DFT results

We ran r2SCAN meta-GGA on I<sub>i</sub> in Ti<sub>2</sub>N (dititanium nitride) (space group P4<sub>2</sub>/mnm, #136) (most stable interstitial site, I with 8 Ti + 3 N neighbours, Ti/N host atoms relaxed away from ideal sites) and found that its I LVM energy (lowest of 3 modes, fixed host) is 17 meV, its energy quantum of the second-highest of the three localised iodine vibrations with the host held fixed is 25 meV and its energy of the highest of the three local vibrational modes of I in a frozen host lattice is 31 meV.

When I<sub>i</sub> in Pt (platinum) (space group Fm-3m, #225) (alternative low-energy site, I coordinated by 6 Pt, 1.97 Å from the nearest ideal Pt position) is calculated with r2SCAN meta-GGA (remark: run without spin, though r2SCAN would give the crystal moments), the I LVM energy (lowest of 3 modes, fixed host) is 27 meV, the energy quantum of the second-highest of the three localised iodine vibrations with the host held fixed is 27 meV and the energy of the highest of the three local vibrational modes of I in a frozen host lattice is 27 meV.